Simulation summary

Calculations on monoclinic (N2Se2S)(CF3SO3) [P21/c] with BSE on r²SCAN yield a linear dichroism in N K-edge XAS of 10.85 Mb and an energy of the first N K-edge peak below the conduction band minimum (BSE) of 2.8 eV.
With BSE on r²SCAN, we obtain for trigonal SrMg2N2 [P-3m1] a linear dichroism in N K-edge XAS of 1.64 Mb and an energy of the first N K-edge peak below the conduction band minimum (BSE) of -0.8 eV.
With BSE on r²SCAN, we obtain for triclinic Ca4TiN4 [P-1] a linear dichroism in N K-edge XAS of 2.04 Mb and an energy of the first N K-edge peak below the conduction band minimum (BSE) of -0.3 eV.
With BSE on r²SCAN, we obtain for β-SrNH a linear dichroism in N K-edge XAS of 1.92 Mb and an energy of the first N K-edge peak below the conduction band minimum (BSE) of -0.5 eV.
Calculations on wurtzite-derived Zn2PN3 with BSE on r²SCAN yield a linear dichroism in N K-edge XAS of 1.13 Mb and an energy of the first N K-edge peak below the conduction band minimum (BSE) of -1.2 eV.
With BSE on r²SCAN, we obtain for monoclinic NOCl [P21/m] a linear dichroism in N K-edge XAS of 23.77 Mb and an energy of the first N K-edge peak below the conduction band minimum (BSE) of 3.7 eV.
With BSE on r²SCAN, we obtain for rhombohedral ZnCN2 [R-3m] a linear dichroism in N K-edge XAS of 3.40 Mb and an energy of the first N K-edge peak below the conduction band minimum (BSE) of 1.1 eV.
With BSE on r²SCAN, we obtain for tetragonal Ba2ZnN2 [I4/mmm] a linear dichroism in N K-edge XAS of 1.33 Mb and an energy of the first N K-edge peak below the conduction band minimum (BSE) of 0.0 eV.
Calculations on α-LiNH2 with BSE on r²SCAN yield a linear dichroism in N K-edge XAS of 1.86 Mb and an energy of the first N K-edge peak below the conduction band minimum (BSE) of 2.3 eV.
With BSE on r²SCAN, we obtain for monoclinic BaWN3 [P21/c] a linear dichroism in N K-edge XAS of 2.18 Mb and an energy of the first N K-edge peak below the conduction band minimum (BSE) of 0.0 eV.
With BSE on r²SCAN, we obtain for rhombohedral Sc2(CN2)3 [R-3c] a linear dichroism in N K-edge XAS of 3.02 Mb and an energy of the first N K-edge peak below the conduction band minimum (BSE) of 0.6 eV.
With BSE on r²SCAN, we obtain for monoclinic ordered In0.75Al0.25N [Cm] a linear dichroism in N K-edge XAS of 2.96 Mb and an energy of the first N K-edge peak below the conduction band minimum (BSE) of -2.1 eV.
Calculations on monoclinic CsPN2 [C2/c] with BSE on r²SCAN yield a linear dichroism in N K-edge XAS of 2.15 Mb and an energy of the first N K-edge peak below the conduction band minimum (BSE) of 0.4 eV.
Calculations on orthorhombic Hf2ZrN4 [Pnma] with BSE on r²SCAN yield a linear dichroism in N K-edge XAS of 1.04 Mb and an energy of the first N K-edge peak below the conduction band minimum (BSE) of -1.2 eV.